According to r2SCAN on HSE06 geometries, a Mn–Al defect pair (Mn_Ga–Al_Ga) in gallium nitride (charge +1, spin 3/2, about C1 symmetry, nucleus: Ga with 4 N at 1.93 to 2.00 Å, 3.22 Å from the atom with the most spin) has a ⁶⁹Ga quadrupole coupling constant of 14.4 MHz and a net spin within the atom's Voronoi cell of 0.013 electrons.